DFT results

| crystal | space group | system | theory | result | experiment |
|---|---|---|---|---|---|
| GePb3C3Sn | Pmm2 | -0.75% uniaxial strain along [100] | PBEsol | DOS near EF (about ±0.2 eV) 0.193 states/eV per atom | - |
| WTaIrPt | Pmm2 | - | PBE | E_form -0.42 eV atom⁻¹ | - |
| Ta3Nb2C5 | Cm | +1.5% [001] uniaxial strain | SevenNet-l3i5 (machine-learned potential) | elastic strain energy 2.573 meV atom⁻¹; uniaxial stress σ (positive in tension) 4.662 GPa | - |
| LiDyS2 | R-3m | - | PBE | total magnetic moment per atom 1.25 μ_B/atom | - |
| Cd3SeTe2 | P-3m1 | at 3 GPa | PBEsol | cell volume per atom 24.4 Å3/atom | - |
| ferroelectric LiNbO3 | R3c | sheared by +6.75% between the [1-100] and [0001] axes | PBE | computed minimum vertical band gap 3.384 eV | unstrained LiNbO3 (R3c): smallest direct gap 3.8 eV (single crystal, optical absorption) |
| Ag2HgO2 | I4/mmm | - | MACE-MPA-0 (machine-learned potential) | min. optical phonon freq. at Γ (imag. as negative) 40.19 cm⁻¹ | - |
| RuCo2NiSi8 | P4/mmm | - | r2SCAN | DOS near EF (about ±0.4 eV) 0.323 states/eV per atom | - |